{"compound": "PdNb", "space_group": "P4/nmm", "method": "DFT (r2SCAN)", "formation energy [eV/atom]": -0.30}
{"compound": "Sc4CAs2", "space_group": "I4/mmm", "method": "PET-OMat-S (machine-learned potential)", "shear modulus (Hill average) [GPa]": 47.55, "Young's modulus (Hill average) [GPa]": 121.3, "elastic constant C11 [GPa]": 185.1, "elastic constant C12 [GPa]": 24.21, "elastic constant C13 [GPa]": 48.69, "elastic constant C33 [GPa]": 199.4}
{"compound": "C10H10Cl2HgN6O2", "space_group": "P-1", "method": "DD-RSH-CAM", "calculated smallest direct gap [eV]": 6.090}
{"compound": "SnCdPb2Te4", "space_group": "Imma", "system": "Imma atomic arrangement with 46% mixed pairs", "method": "DFT (PBEsol)", "remark": "doubtful", "density of states within about 0.4 eV of the Fermi level [states/eV per atom]": 0.175}
{"compound": "Ga4Fe5Si", "space_group": "P4/mmm", "method": "BEEF-vdW", "net magnetic moment [μB/atom]": 0.21}
{"compound": "CrPt7", "space_group": "Fm-3m", "method": "DFT (r2SCAN)", "remark": "doubtful", "spin polarisation near the Fermi level [%]": 29.87}
{"compound": "AuNi2Fe", "space_group": "R-3m", "system": "+0.75% (0001) biaxial strain", "method": "DFT (r2SCAN)", "net magnetic moment [μB/atom]": 1.12}
{"compound": "Sn2Pb5S7", "space_group": "Immm", "method": "SOGGA", "remark": "doubtful: it includes the strain energy of another functional's geometry", "formation energy [eV/atom]": -0.49}